DFT results

Within r2SCAN+D3(BJ), a (100)-oriented surface of monoclinic In₅P₃Sb₂ [C2] (19.4 Å film) is found to have a calculated Eg (direct) of 1.001 eV.

Within r2SCAN+rVV10, V_Pd⁰ (site 4 of 7) in triclinic Pd-Ni compound Pd₁₃Ni₂ [P1̄] (30-atom cell) is found to have an electronic density of states near the Fermi level (within about 0.4 eV) of 1.128 states/eV per atom, a spin polarisation near the Fermi level of -36.25 %, a net spin magnetization integrated over the cell of 12.98 μB and a largest local magnetic moment (spin contribution) of 1.267 μB.

Within PET-MAD-S 1.6 (machine-learned potential), monoclinic MgGaAlSe₂S₂ [C2] is found to have a formation enthalpy of -1.15 eV per atom.

Se_I (site 3 of 3) in triclinic W₂O₃I₄ [P1̄] (1 in 16) was studied in sX-LDA (remark: doubtful: a hybrid seldom loses a moment, so this one has probably kept a false state from its start), where its calculated max. energy gap near EF equals 0.319 eV, its calculated HOMO-LUMO gap equals 0.000 eV, its net spin magnetization integrated over the cell equals 0.018 μB and its largest local magnetic moment (spin contribution) equals 0.009 μB.

A neutral N vacancy (next to 3 Mg, 1 Ti and 2 Zr) in Mg2ZrTiN4 [P2/m] (48-atom cell, from the pure elements) was studied in DFT-r2SCAN, where its ΔEf equals 3.46 eV.

Within PET-OMAD-S (machine-learned potential), Sn5PbSiO8 [P-4m2] (middle pair) (remark: doubtful: the cells may differ in a second way, such as a distortion that only some of them made, so their differences needn't come from the stated change) is found to have a binding energy Eb of the defect pair (negative for attraction) of 0.040 eV.

A neutral Li interstitial in RuGaF6 [R-3] (32-atom cell) was studied in DFT-r2SCAN, where its calculated max. energy gap near EF equals 1.265 eV and its calculated HOMO-LUMO gap equals 0.000 eV.

Within SCAN+rVV10, Ga_Ti in trigonal barium hafnium titanium oxide Ba₃HfTi₂O₉ [P3̄m1] (1 in 6) is found to have a largest local magnetic moment (spin contribution) of 0.051 μB.

Within DFT-PBEsol, a slab model of the (110) surface of Mg-Ag-Zn compound Mg₄Ag₅Zn (about 9 Å thick, with Al for the outermost Mg) is found to have an electronic density of states near the Fermi level (within about 0.2 eV) of 0.341 states/eV per atom.

Within SevenNet-0 (machine-learned potential), trigonal La-Al-Pb compound LaAlPb₂ [P3̄m1] is found to have a polycrystalline shear modulus in the Voigt-Reuss-Hill approximation of 7.51 GPa, an isotropic Young's modulus in the Voigt–Reuss–Hill (VRH) scheme of 21.23 GPa, a second-order elastic constant C11 of 56.17 GPa, a second-order elastic constant C12 of 39.22 GPa, a second-order elastic constant C13 of 32.51 GPa and a second-order elastic constant C33 of 51.01 GPa.

Within DFT (LDA), a (110)-oriented surface of cubic Y-Ag-Al compound YAg₂Al [Fm3̄m] (4.8 Å film) is found to have a work function φ of 3.13 eV.

tetragonal HgPb₄Se₄Te [I4mm] was studied in DFT-PBEsol (remark: doubtful), where its electronic density of states near the Fermi level (within about 0.4 eV) equals 0.165 states/eV per atom.

Within DFT-r2SCAN, the (100) surface of Cu2SiTe3 [Imm2] (4.2 Å film) is found to have an electron affinity of 3.87 eV.

Within r2SCAN+D3(BJ), a sheet of ZrTaSn2Se8 [P2/m] (1 layer) is found to have a cleaving energy of 0.32 J m-2.

orthorhombic indium bismuth telluride InBiTe [Pnma] was studied in r2SCAN+D4, where its formation enthalpy equals -0.31 eV per atom.

A (101)-oriented surface of tetragonal titanium gallium antimonide Ti₅GaSb₂ [I4/mcm] (6.9 Å film) was studied in DFT-r2SCAN, where its specific surface energy equals 1.68 J m-2.

The (110) surface of Y2PdGa [Fm-3m] (9.9 Å film) was studied in r2SCAN+D3(BJ)-ATM, where its specific surface energy equals 1.16 J m-2.

Within DFT-r2SCAN, a slab model of the (010) surface of Y-Sc-Rh compound Y₂ScRh₃ (about 14 Å thick ({110} on the underlying cubic axes), with Co for the outermost Rh) (remark: doubtful) is found to have an electronic density of states near the Fermi level (within about 0.2 eV) of 0.664 states/eV per atom.

Within DFT-PBEsol, Sb substituting for Si in Co2HfSi2 [I4/mmm] (1 in 10) is found to have an electronic density of states near the Fermi level (within about 0.4 eV) of 0.596 states/eV per atom.

Within DFT-PBEsol, V_La⁰ (next to 4 Al and 4 Mg) in trigonal Mg-La-Al compound MgLa₃Al₂ [P3̄m1] (48-atom cell) is found to have an electronic density of states near the Fermi level (within about 0.4 eV) of 0.804 states/eV per atom.

Ag_Cu⁰ (site 2 of 2) in tetragonal silver copper iodide AgCu₂I₄ [I4̄] (35-atom cell) was studied in DFT-r2SCAN, where its electronic density of states near the Fermi level (within about 0.4 eV) equals 0.745 states/eV per atom.

Within DFT-HSE06, Ga_Zr in cubic ZrV₂O₇ [Pa3̄] (1 in 4) is found to have a calculated max. energy gap near EF of 3.659 eV, a calculated HOMO-LUMO gap of 0.000 eV, a net spin magnetization integrated over the cell of 1 μB and a largest local magnetic moment (spin contribution) of 0.117 μB. When undoped ZrV2O7 (Pa-3) is measured, the optical gap is 2.05 eV (ceramic, 298 K, UV-vis absorption).

hexagonal Co-Al compound Co₅Al [P6̄2m] was studied in SevenNet-0 (machine-learned potential), where its polycrystalline shear modulus in the Voigt-Reuss-Hill approximation equals 66.58 GPa, its isotropic Young's modulus in the Voigt–Reuss–Hill (VRH) scheme equals 178.7 GPa, its second-order elastic constant C11 equals 273.8 GPa, its second-order elastic constant C12 equals 165.3 GPa, its second-order elastic constant C13 equals 121.4 GPa and its second-order elastic constant C33 equals 333.0 GPa.

Within DFT-HSE06, a (110) film of Au3In3Sn2 (about 10 Å thick ({110} on the underlying tetragonal axes), with Sb for the outermost In) is found to have a work function φ of 4.49 eV.

Within DFT-r2SCAN, the (010) surface of BaAg [Pnma] (9.7 Å film) is found to have a mean nearest-neighbour (NN) spacing of 3.114 angstrom, a slab thickness d between the centres of the outermost atoms of 7.598 angstrom and a minimum distance between any two atoms of 2.811 angstrom.

The (010) surface of Si2GeN4 [P21/m] (4.4 Å film) was studied in MACE-MPA-0 (machine-learned potential), where its specific surface energy equals 2.26 J m-2.

Within DFT-r2SCAN, rhombohedral indium nickel oxide InNiO₃ [R3c] is found to have a largest local magnetic moment (spin contribution) of 0.997 μB.

Within HISS, Be substituting for Mn in MnAl [Pm-3m] (25% Be) is found to have an electronic density of states near the Fermi level (within about 0.4 eV) of 0.232 states/eV per atom, a spin polarisation near the Fermi level of -27.49 %, a net spin magnetization integrated over the cell of 10.36 μB and a largest local magnetic moment (spin contribution) of 3.855 μB.

tetragonal Ba-Zn-Ga-Al compound BaZnGa₂Al [I4̄m2] was studied in r2SCAN-L, where its electronic density of states near the Fermi level (within about 0.4 eV) equals 0.338 states/eV per atom.

Within DFT-PBEsol, trigonal niobium carbide Nb₂C [P3̄m1] is found to have a cell volume per atom of 13.8 A^3/atom.

orthorhombic sodium palladium selenide Na₂PdSe₂ [Cmc2₁] was studied in DFT-HSE06, where its calculated Eg (direct) equals 2.208 eV.

A 2D form of orthorhombic Te₂SeO₇ [Pmn2₁] (1 layer) was studied in MS-B86bl, where its calculated band gap equals 3.49 eV.